wurtzite AlN alloyed with In at 16.7% of the cation sites, (0001) layer biaxially strained by +2%, one Al₄₀In₈N₄₈ quasirandom cell, no configurational averaging by r2SCAN+rVV10 -> effective coordination number (ECN) of Al 4.0, mean bond length at Al sites 1.919 angstrom, effective coordination number (ECN) of In 4.0, mean bond length at In sites 2.135 angstrom, effective coordination number (ECN) of N 3.8, mean bond length at N sites 1.937 angstrom
isolated O⁰–F⁰ atom pair, vs. Ecm, classical scattering on the repulsive part of V(r), lowest state found by scalar-relativistic ωB97M-V (remark: not checked against measurements; the basis may hold a barely bound electron too tightly) -> σm at 100 eV 1.32 Å², σm at 300 eV 0.750 Å², σm at 1000 eV 0.324 Å², σm at 3000 eV 0.114 Å²
Mo(110) (clean surface), O atom (bonded to 3 Mo of the surface) of the adsorbed product of the step OH* → O* + H* (earlier: OH is adsorbed alone), 0.89 nm⁻² coverage by RPBE ΔSCF on r2SCAN+rVV10 geometries (remark: not checked against measurements; the product may have lower forms) -> XPS chemical shift of O 1s vs. O bonded to 2 H in H₂O(g) (adsorbate-free surface work function added) -5.11 eV
bare W(110) slab, reaction C5H14NSi* + H2O → SiMe3(NMe2) + OH* at a full inhibitor layer of (dimethylamino)trimethylsilane (bound by SiMe3(NMe2) → SiC5H14N* + ½ H2; 2.0 per nm²), 1.48 nm² of surface per supercell by rev-vdW-DF2//r2SCAN+rVV10 (remark: r2SCAN+rVV10 missed its lab check on layers' densities and losses) -> activation barrier from the adsorbed state 0.51 eV, transition-state energy relative to the separated reactants 0.30 eV, reaction energy to the adsorbed products, relative to the separated reactants -0.59 eV, net reaction energy with reactants and products at infinite separation 0.32 eV, energy of the separated products relative to the separated reactants, with surface annealing 0.02 eV, gaseous product desorption energy 0.91 eV